Computed values

We ran DFT-r2SCAN on La6AgAl [I4/mmm, #139] and found that its La 5d projected DOS at the Fermi level (states/eV per La atom) is 0.88, its La 4f projected DOS at the Fermi level (states/eV per La atom) is 0.10, its Ag 4d projected DOS at the Fermi level (states/eV per Ag atom) is 0.079 and its Al 3p projected DOS at the Fermi level (states/eV per Al atom) is 0.44.

We ran DFT-r2SCAN on SrLaSn6 [P4/mmm] and found that its imaginary dielectric function ε_2 (interband only) at 0.5 eV is 83, its imaginary dielectric function ε_2 (interband only) at 0.75 eV is 77, its imaginary dielectric function ε_2 (interband only) at 1 eV is 70, its imaginary dielectric function ε_2 (interband only) at 1.25 eV is 49, its imaginary dielectric function ε_2 (interband only) at 1.5 eV is 38 and its imaginary dielectric function ε_2 (interband only) at 2 eV is 19.

We ran DFT-r2SCAN on NiMn2Se4 [Fd-3m, #227] and found that its local magnetic moment on Ni is -1.08 μB, its local magnetic moment on Mn is 3.78 μB and its local magnetic moment on Se is -0.14 μB.

We ran DFT-r2SCAN on Fe3Si4 [C2/m] and found that its formation energy from the elements is -0.08 eV atom⁻¹.

We ran DFT-HSE06 on Li2La2Sb2O [I4/mmm, #139] and found that its calculated energy band gap is 0.00 eV.

When Zr6CrSb2 [P-62m, #189] is calculated with DFT-r2SCAN, the Zr 4d electron count per atom (filled states) is 3.1, the mean energy of the filled zirconium 4d states measured from the Fermi level is -1.57 eV, the Cr 3d electron count per atom (filled states) is 5.0, the mean energy of the filled chromium 3d states measured from the Fermi level is -1.89 eV, the Sb 5s electron count per atom (filled states) is 1.5 and the mean energy of the filled antimony 5s states measured from the Fermi level is -10.17 eV.

We ran DFT-HSE06 on TlAgCd2F8 [Pmmm, #47] and found that its calculated smallest valence-to-conduction band separation at the same k-point is 0.88 eV, its calculated E_g (with SOC) is 0.83 eV and its calculated smallest direct gap including spin–orbit coupling (SOC) is 0.83 eV.

We ran DFT-r2SCAN on CaSi(PO4)2 [P-3, #147] and found that its formation energy from the elements is -2.75 eV atom⁻¹.